DFT results

Formula	Symmetry	System	Method	Remark	Result	measured
CdI2-type MgI$_2$	-	-	DFT (LDA)	-	CBM effective mass 0.23 m_e	-
Bi2O2S	I4/mmm	(100) surface, 3.8 Å film	PBE+D3(BJ)	-	CBM depth below vacuum 3.24 eV	-
HfTiGeSi3	C2	Sb substituting for Ge, 25% Sb	DFT (r2SCAN)	-	unit cell dimension a 4.992 angstrom; lattice parameter b 8.579 angstrom; unit-cell parameter c 5.071 angstrom; average bond length at the dopant site (10 nearest neighbors) 2.837 angstrom; ΔV$_{atom}$/V$_{atom}$ 1.968 %	-
IrO$_2$	P4$_2$/mnm	F replacing O (F$_{O}$), 1 in 16	DFT (r2SCAN)	-	density of states N(E) averaged over approximately E$_F$ ± 0.4 eV 0.463 states/eV per atom	-
InMo$_3$Te$_3$	P6$_3$/m	Zn replacing In (Zn$_{In}$), 1 in 4	DFT-PBEsol	-	ΔE$_{sub}$ 0.92 eV	-
(100) Pt$_2$GeSi surface	Pmn2$_1$	3.6 Å film	DFT-PBEsol	-	⟨d$_{NN}$⟩ 2.433 angstrom; distance between the top and bottom atomic planes of the slab 2.975 angstrom; shortest nearest-neighbor distance 2.395 angstrom	-
ReMoNbS$_6$	Cm	freestanding sheet, 3 layers	PBE0	-	calculated min. direct gap 2.346 eV	-
monoclinic NaOH	P21/m	(010) surface, 11.8 Å film	PBE+D3	-	ionisation energy 3.97 eV	-
W$_3$SiC$_4$	P$\bar{4}$3m	-	DFT-PBE	-	average volume per atom 12.5 Å3/atom	-
Sn$_5$SiGe$_6$	P3m1	-	DFT-PBEsol	-	single-crystal elastic constant C33 108.5 GPa; single-crystal elastic constant C44 27.60 GPa; Poisson's ratio (Voigt–Reuss–Hill average) 0.264; empirically predicted hardness H$_V$ 4.639 GPa	-
Mo$_2$W$_2$S$_5$Te$_3$	Cm	-	PET-OMat-S+D3(BJ) (machine-learned potential)	-	incompressibility 47 GPa	-
K4CdP2	R-3m	neutral K vacancy (10-fold site), 28-atom cell	PBE0	doubtful	calculated maximum bandgap in the neighbourhood of the Fermi energy 1.175 eV	-
NiSi	-	(010)-cut slab, about 8 Å thick, with Pd for the outermost Ni	DFT-PBEsol	-	WF 4.87 eV	-
PtSTe	P$\bar{3}$m1	-	DFT (LDA)	-	density of states N(E) averaged over approximately E$_F$ ± 0.4 eV 0.417 states/eV per atom	-
NaBiF4	R-3m	-	DFT-PBE	-	incompressibility 45 GPa	-
Au$_3$Cu	Pm$\bar{3}$m	-	DFT-PBEsol	-	calculated energy gap 0.00 eV	band gap = 0 eV (ordered L1_2, metallic, no gap)
NiH	Fm-3m	(110) surface, 9.1 Å film	DFT (LDA)	doubtful: it includes the strain energy of another functional's geometry	surface energy 2.15 J m-2	-
AlGa$_2$In$_2$P$_5$	Cm	-	HSE06@PBE	-	calculated min. direct gap 2.227 eV	-
GeSi$_2$N$_4$	P2$_1$/m	In replacing Ge (In$_{Ge}$), 1 in 4	DFT-PBE	doubtful: the moment doesn't fit the electron count, so bands are partly filled on this k-mesh	cell spin magnetic moment 0.733 μ_B; maximum local spin moment 0.220 μ_B	-
Cd$_2$SnF$_6$	I4/mmm	-	optB88-vdW	-	calculated min. direct gap 2.814 eV	-
(010) VRuO$_4$ surface	Cmmm	13.1 Å film	DFT-PBEsol	-	density of states N(E) averaged over approximately E$_F$ ± 0.2 eV 0.674 states/eV per atom	-
Td-WTe$_2$	-	-	DFT (r2SCAN)	-	density of states N(E) averaged over approximately E$_F$ ± 0.4 eV 0.248 states/eV per atom	-
Pa$_3$Sb$_4$	I$\bar{4}$3d	La replacing Pa (La$_{Pa}$), 1 in 12	PET-OMat-S (machine-learned potential)	-	ΔE$_{sub}$ -1.43 eV	-
(100) NbSiAs surface	P4/nmm	10.4 Å film	DFT (r2SCAN)	-	surface energy 1.97 J m-2	-
NiIrCoRuSi$_8$	P2/m	-	PET-OMat-S (machine-learned potential)	-	Voigt–Reuss–Hill shear modulus 42.22 GPa; VRH Young's modulus 116.4 GPa; largest normal-mode wavenumber at the simulation cell's Brillouin-zone center 361.5 cm-1	-
(100) SnMg$_2$SiN$_4$ surface	I$\bar{4}$	11.8 Å film	HSE06@PBE	-	calculated energy gap 0.58 eV	-
Al$_5$NbTi$_2$	Pmm2	neutral Nb-on-Al antisite defect (Nb$_{Al}$) (site 2 of 5), under -3% of biaxial strain in the (100) plane ({100} on the underlying tetragonal axes), 32-atom cell	DFT-PBE	-	density of states N(E) averaged over approximately E$_F$ ± 0.4 eV 0.588 states/eV per atom	-
CrCuS$_2$	R3m	Br replacing S (Br$_{S}$) (6-fold site), 1 in 14	SCAN	-	cell spin magnetic moment 21.98 μ_B; maximum local spin moment 3.115 μ_B	-
InAlNSb	P3m1	(11-20) surface, 9.7 Å film	DFT-PBEsol	-	WF 4.41 eV	-
zinc-blende SiGe	F-43m	-	DFT-PBEsol	-	polycrystalline longitudinal sound velocity 6.343 km s⁻¹; transverse sound velocity v$_t$ of the polycrystalline aggregate 3.829 km s⁻¹; Θ$_D$ (elastic) 455.0 K	-
CoPtSi2	Pmc21	(010) surface, 11.8 Å film	PW91	-	density of states N(E) averaged over approximately E$_F$ ± 0.2 eV 0.310 states/eV per atom	-
NbTa$_2$N$_3$	P$\bar{6}$	-	DFT-PBE	-	density of states N(E) averaged over approximately E$_F$ ± 0.4 eV 0.124 states/eV per atom; Voigt–Reuss–Hill shear modulus 176.9 GPa; VRH Young's modulus 442.3 GPa; single-crystal elastic constant C11 508.4 GPa; single-crystal elastic constant C12 201.4 GPa; single-crystal elastic constant C13 152.0 GPa	-